DFT results

Calculations on TaSiC2 (space group P3m1) with DFT (PBEsol) yield a formation energy of 0.02 eV per atom.

Calculations on C5Si7 (space group #156) with MACE-MPA-0 (machine-learned potential) yield a formation energy of 0.09 eV per atom.

With MACE-MPA-0 (machine-learned potential), we obtain for BePbS2 (space group #156) (remark: doubtful: it includes the strain energy of another functional's geometry) a formation energy of -0.51 eV per atom.

With DFT (r2SCAN), we obtain for TaAlW5Mo (space group R3m) a formation energy of 0.01 eV per atom.